DFT results

| Compound | Symmetry | Case | Method | Result |
|---|---|---|---|---|
| CaLa$_2$Te$_4$ | No. 122 | gap: HSE06, wavelength: 589, thickness: 500 | r²SCAN with independent particles and HSE06's gap | polarization anisotropy of the absorption onset 0.03 eV; optical absorption coefficient α at 589 nm 1.19 per μm; maximum theoretical power conversion efficiency (PCE) of a solar absorber layer 500 nm thick 19.6 %; high-frequency dielectric constant ε$_∞$ in the independent-particle approximation 9.17 |
| LiSi$_3$BO$_8$ | No. 1 | gap: HSE06, wavelength: 589, thickness: 500 | r²SCAN with independent particles and HSE06's gap | polarization anisotropy of the absorption onset 0.33 eV; optical absorption coefficient α at 589 nm 0.00 per μm; maximum theoretical power conversion efficiency (PCE) of a solar absorber layer 500 nm thick 0.0 %; high-frequency dielectric constant ε$_∞$ in the independent-particle approximation 2.38; Abbe number 91.9 |
| Sr2SnI3 | P-3m1 | gap: HSE06, wavelength: 589, thickness: 500 | r²SCAN+rVV10 with independent particles and HSE06's gap | polarization anisotropy of the absorption onset 1.16 eV; optical absorption coefficient α at 589 nm 9.73 per μm; maximum theoretical power conversion efficiency (PCE) of a solar absorber layer 500 nm thick 12.9 %; high-frequency dielectric constant ε$_∞$ in the independent-particle approximation 6.11 |
| Cs$_2$BaTiSe$_5$ | No. 4 | gap: HSE06, wavelength: 589, thickness: 500 | r²SCAN with independent particles and HSE06's gap | polarization anisotropy of the absorption onset 0.20 eV; optical absorption coefficient α at 589 nm 4.80 per μm; maximum theoretical power conversion efficiency (PCE) of a solar absorber layer 500 nm thick 25.0 %; high-frequency dielectric constant ε$_∞$ in the independent-particle approximation 6.27 |